DFT results

According to r²SCAN, BaSi$_2$O$_2$N$_2$ [Pbcn, no. 60] has a ΔH$_f$ of -2.3 eV per atom.

At the r2SCAN+U level, KNi$_2$TiO$_3$(AsO$_4$) [R-3, no. 148] shows a net magnetic moment μ of 0.0 μB per atom.

According to r2SCAN+rVV10, SbAs$_7$O$_{20}$ (1-10) [P1, no. 1] has a surface energy γ of 1.1 J/m².

According to HSE, Sr2AgAlAs2Se [R3m] has a density ρ of 4.96 g/cm3 and a decomposition energy ΔE$_d$ (compound minus competing phases) of 87 meV atom⁻¹.

According to r²SCAN, ZrSb2 [I4/mcm] has a ΔH$_f$ of -0.6 eV per atom.

According to r2SCAN+U (on a learned potential's structures, which DFT didn't relax again where its forces were small, with any size correction from that potential's own relaxations), infinite-layer SrFeO2 [P4/mmm] (ion: O, by: vacancy, directions: 3) (remark: here with no correction for the supercell's size) has an oxygen vacancy migration energy for three-dimensional diffusion of 0.71 eV.

According to G0W0@r2SCAN, KMnS$_2$ [C2/c, no. 15] (start: r²SCAN) has a r2SCAN+G0W0 band gap of 1.80 eV, a smallest same-spin direct gap from G0W0 on top of r²SCAN of 1.80 eV, a CBM exchange splitting ΔE$_{ex}$ (G₀W₀/r²SCAN) of 0.00 eV and an exchange splitting of the valence band maximum from G₀W₀ on top of r²SCAN of 0.00 eV.

According to r2SCAN+U+rVV10, NiMoO$_4$ [P-1, no. 2] (remark: the magnetic order is undecided) has a net magnetic moment μ of 0.3 μB per atom.

At the r²SCAN level, Gd$_8$Si$_4$O$_{19}$ (10-1) [P2$_1$, no. 4] shows a surface energy γ of 1.0 J/m².

At the r2SCAN+rVV10 level, Ba3SrTe2Se2 [Pm] shows an atomic volume of 38 Å³/atom.

At the GGA-PBEsol level, the (30-2) surface of Pt6Al3Ge2Si [P21] shows a WF of 4.5 eV.

According to r²SCAN, CsKAl2Si2 [P4mm] has a bulk modulus B$_0$ of 15 GPa.

According to r²SCAN, Gd$_3$Y$_5$O$_{12}$ [P1, no. 1] (remark: the magnetic order is undecided) has a net magnetic moment μ of 0.3 μB per atom.

According to HSE, CrTe$_3$O$_{12}$ [P2$_1$, no. 4] has a calculated E$_g$ of 2.9 eV.

According to r²SCAN, V3Ni10Al [C2/m] has a ΔH$_f$ of -0.3 eV per atom.

At the SCAN level, YHf$_5$Zr$_9$O$_{29}$Cl [P1, no. 1] shows a net magnetic moment μ of 0.0 μB per atom.